Simulation summary

| formula | symmetry | case | theory | remark | surface formation energy [J/m2] |
|---|---|---|---|---|---|
| Ca2P(11-20) surface | R-3m | 10.4 Å slab | DFT (r2SCAN) | doubtful: it includes the strain energy of another functional's geometry | 0.71 |
| CoAgCu(010) surface | P2_1/m | 5.4 Å slab | EAM (force field) | - | 1.44 |